Calculated properties

Hf-O bond breaking by H2O2(aq), without O-O scission, in HfO2 modeled as a Hf(OH)2F-OHf(OH)3 cluster, 3 extra explicit H2O, [etchant] = 1 M, incoming ligand coordinates to the metal first by ωB97M-V/C-PCM//B3LYP-D4 (remark: this method missed its lab check; includes the metal's uptake of water; the metal may hold too few waters; forms with a further bridge, which can be much lower, were left out) → complexation free energy at 25 °C (reactant complex minus separated reactants) -141.3 kJ/mol, Gibbs free energy of the first transition state (Hf-O bond formation) relative to the separated reactants at 25 °C -115.7 kJ/mol, relative Gibbs energy of intermediate 1 (bond intact, new group other than H2O on the metal center, 25 °C, separated reactants = 0) -169.6 kJ/mol, G_rel of the 2nd TS (H transfer, 25 °C, reference: reactants at infinite separation) -167.3 kJ/mol, free energy of intermediate 2, with the bond unbroken and a new non-aqua ligand on the metal centre, relative to the isolated reactants at 25 °C -186.6 kJ/mol, TS3 free energy referenced to the free reactants (H transfer, 25 °C) -166.1 kJ/mol
silicon–hydrogen bond cleavage by the OH⁻ ion in water for silicon modeled as a Si(SiH3)3-H cluster, 6 additional explicit water molecules, 1 M etchant, associative mechanism by LC-ωPBE-D3(BJ)/SMD//B3LYP-D4 (remark: this method missed its lab check) → complexation free energy at 25 °C (reactant complex minus separated reactants) 25.3 kJ/mol, Gibbs free energy of the first transition state (Si-O bond formation) relative to the separated reactants at 25 °C 55.3 kJ/mol, free energy ΔG of the reaction intermediate referenced to infinitely separated reactants (adduct, 25 °C) 51.2 kJ/mol, relative Gibbs energy of TS2 (Si-H cleavage and H transfer, 25 °C, separated reactants = 0) 86.1 kJ/mol, ΔG_PC relative to isolated reactants (T = 25 °C) -47.7 kJ/mol
aqueous-phase scission of the silicon–oxygen bond in Si(OH)F2-OSiH3 (a molecular model for SiO2) by the OH⁻ ion, 6 additional explicit water molecules, 1 M etchant, associative mechanism by PBE0-D3(BJ)/SMD//B3LYP-D4 (remark: this method missed its lab check) → complexation free energy at 25 °C (reactant complex minus separated reactants) -38.1 kJ/mol, Gibbs free energy of the first transition state (Si-O bond formation) relative to the separated reactants at 25 °C 1.4 kJ/mol, free-energy difference at 25 °C (first intermediate, an adduct, minus separated reactants) -0.9 kJ/mol, Gibbs energy ΔG at 25 °C of transition state 2 (3 hydrogen transfers) referenced to infinitely separated reactants 3.2 kJ/mol, free energy of intermediate 2 (an adduct) with respect to the isolated reactants at 25 °C -50.8 kJ/mol, Gibbs free energy change from the isolated reactants to transition state 3 (silicon–oxygen bond scission) at 25 °C 3.8 kJ/mol
the aqueous cleavage of the Si-Ge bond of SiH2(GeH3)-GeH3 (a cluster model of SiGe) by water, 2 further explicit waters, in pure water, direct path with no adduct by PBE0-D3(BJ)/SMD//B3LYP-D4 (remark: this method missed its lab check) → complexation free energy at 25 °C (reactant complex minus separated reactants) 16.1 kJ/mol, ΔG(separated reactants → intermediate) at 25 °C, with the bond cleaved and a new substituent on the central atom 105.8 kJ/mol, ΔG_PC relative to isolated reactants (T = 25 °C) -17.5 kJ/mol
wet-etch step in which HF in water breaks the Si-O bond of the SiO2 cluster model Si(OH)3-OSi(OH)3, 6 additional explicit water molecules, 1 M etchant, associative mechanism by LC-ωPBE-D3(BJ)/SMD//B3LYP-D4 (remark: this method missed its lab check) → complexation free energy at 25 °C (reactant complex minus separated reactants) 11.2 kJ/mol, Gibbs free energy of the first transition state (Si-F bond formation) relative to the separated reactants at 25 °C 50.9 kJ/mol, free-energy difference at 25 °C (first intermediate, an adduct, minus separated reactants) 32.2 kJ/mol, G_rel of the 2nd TS (H transfer, 25 °C, reference: reactants at infinite separation) 36.4 kJ/mol, free energy of intermediate 2 (an adduct) with respect to the isolated reactants at 25 °C 37.7 kJ/mol, Gibbs free energy change from the isolated reactants to transition state 3 (silicon–oxygen bond scission) at 25 °C 44.8 kJ/mol
HO2⁻ cleavage of the Si-O bond in Si(CH3)2(OH)-OSiH3, a cluster model of low-k organosilicate glass, in aqueous solution with the O-O bond of HO2⁻ retained, 3 additional explicit water molecules, 1 M etchant, associative mechanism by LC-ωPBE-D3(BJ)/SMD//B3LYP-D4 (remark: this method missed its lab check) → complexation free energy at 25 °C (reactant complex minus separated reactants) -3.3 kJ/mol, Gibbs free energy of the first transition state (Si-O bond formation) relative to the separated reactants at 25 °C 47.2 kJ/mol, free energy ΔG of the reaction intermediate referenced to infinitely separated reactants (adduct, 25 °C) 40.2 kJ/mol, G_rel(TS2) at 25 °C (Si–O bond rupture, isolated reactants = 0) 61.1 kJ/mol, ΔG_PC relative to isolated reactants (T = 25 °C) 13.5 kJ/mol
cleavage of the Si–N bond of the silicon nitride cluster model SiF3-NHSiH3 by HF in aqueous solution, no further explicit solvent waters, etchant at 1 M, associative pathway by DLPNO-CCSD(T)/CBS//B3LYP-D4 plus ωB97M-V/SMD solvation (remark: this method missed its lab check) → complexation free energy at 25 °C (reactant complex minus separated reactants) 24.7 kJ/mol, free energy of TS1 (Si–F formation with H transfer) relative to the isolated reactants at 25 °C 92.4 kJ/mol, free energy ΔG of the reaction intermediate referenced to infinitely separated reactants (adduct, 25 °C) -47.7 kJ/mol, ΔG_PC relative to isolated reactants (T = 25 °C) -15.6 kJ/mol
aqueous oxidation of the Si-Si bond of SiH(NH2)2-SiH3 (a cluster model of silicon-rich nitride) by peracetic acid, stepwise oxidative pathway, 1 M etchant, 3 added explicit waters by ωB97M-V/SMD//B3LYP-D4 (remark: this method missed its lab check) → complexation free energy at 25 °C (reactant complex minus separated reactants) 20.4 kJ/mol, Gibbs free energy of the first transition state (Si-O bond formation) relative to the separated reactants at 25 °C 32.8 kJ/mol, free energy ΔG of the reaction intermediate referenced to infinitely separated reactants (adduct, 25 °C) -16.8 kJ/mol, Gibbs free energy of TS2 relative to separated reactants (formation of 2 Si–O bonds, Si–Si and O–O cleavage, 25 °C) 12.3 kJ/mol, ΔG_PC relative to isolated reactants (T = 25 °C) -590.9 kJ/mol